First-principles data

When Li2Pb2O5 (space group P2_1/m) is calculated with DFT (r2SCAN), the net spin moment is 0.00 μB/atom.

We ran r2SCAN+rVV10 on Cs2BaGe4 (space group I4/mcm) and found that its formation energy per atom is -0.32 eV per atom.